Formula, Case, Method, Remark, Result
"Zn at the Ge site of monolayer GeSe in its puckered, phosphorene-type phase (free-standing)", -, rev-vdW-DF2, not checked against measurements, formation energy when neutral (from hcp Zn and diamond-structure Ge) -0.34 eV
the Rh vacancy on Al/Rh-terminated CsCl-type RhAl(110), ideal cut, r2SCAN + transition-state theory with r2SCAN vibrations, this method missed its lab check on pure metals' adatoms, "decimal logarithm of the defect diffusivity in cm²/s for surface migration along [001] at 300 °C -20.9; log10(δD_s / cm³ s⁻¹) at 100 °C along [001], stoichiometric crystal -52.6; log10(δD_s / cm³ s⁻¹) at 300 °C along [001], stoichiometric crystal -37.8; log10(δD_s / cm³ s⁻¹) at 400 °C along [001], stoichiometric crystal -33.6"